Calculated properties

Ba2Sc2O5 in P4/mmm, Ti substituting for Sc, 1 in 8; optB88-vdW (remark: doubtful); net spin magnetic moment per cell: 0.179 μB; maximum spin magnetic moment on a single atom: 0.020 μB
Ba7Al13 in P-3m1, trigonal, lanthanum replacing barium (La_Ba) (site 2 of 4), 1 of 14 replaced; hybrid DFT (HSE06); electronic density of states near the Fermi level (within about 0.4 eV): 0.384 states/eV per atom
VPd8 in I4/mmm, tetragonal; hybrid DFT (HSE06); electronic density of states near the Fermi level (within about 0.4 eV): 0.671 states/eV per atom
ScCrO3 in Pnma, (001) surface, 10.0 Å film; DFT (PBEsol) (remark: not the ground state); total magnetic moment per atom: 0.60 μ_B/atom
Zr4Ru7Ge6 in Im-3m, cubic, neutral ruthenium vacancy (V_Ru) (12-fold site), 34 atoms/cell; DFT (r2SCAN); electronic density of states near the Fermi level (within about 0.4 eV): 0.524 states/eV per atom
ordered In0.2Ga0.4Al0.4P in I-4m2, tetragonal, tin replacing gallium (Sn_Ga), 1 of 6 replaced; PET-OMAD-S (machine-learned potential); substitution energy: 0.83 eV
In2Ga2Al3As7 in Cm, monoclinic, neutral gallium-on-aluminum antisite (Ga_Al) (site 3 of 3), vs. pure elements, 56 atoms/cell; hybrid DFT (HSE06) (remark: doubtful: it includes the strain energy of another functional's geometry); formation energy: 0.35 eV
(1 0 0) MgSO4 surface in I41/amd, tetragonal, 9.9 Å thick layer; DFT (r2SCAN); EA: 1.91 eV
wurtzite-stannite Cu2ZnSiSe4, manganese replacing silicon (Mn_Si), 1 of 4 replaced; DFT (r2SCAN); net spin magnetic moment per cell: 3.074 μB; maximum spin magnetic moment on a single atom: 4.039 μB
Mg4CdHgSe6 in P1, triclinic; hybrid DFT (HSE06) (remark: doubtful); directionally averaged hole effective mass (harmonic mean): 0.453 mₑ
ZrPt2Se5Te in Cm, monoclinic, 2D slab, 3L; HSE06+D3; calculated min. direct gap: 1.095 eV
Sr4Au2O in I4/mmm, tetragonal; DFT (PBEsol); formation enthalpy: -1.18 eV atom⁻¹
SnSi8C in R3m; DFT (PBEsol); length of lattice vector a: 3.762 Å; c-axis lattice parameter: 46.99 Å; density: 3.074 g/cm³; nearest-neighbor distance averaged over all atoms: 2.246 Å; shortest nearest-neighbor distance: 1.907 Å
Pt2NiAg in R-3m; EAM (force field); bulk modulus B: 189 GPa
Pt3TeS2Se3 in Cm, sheet, 3 layers; DFT-LDA (remark: doubtful); E_vac − E_VBM: 4.85 eV
Ba3SrTa2O9 in P-3m1, trigonal, nickel replacing tantalum (Ni_Ta), 1 of 4 replaced; DFT (PBEsol); substitution energy: 9.77 eV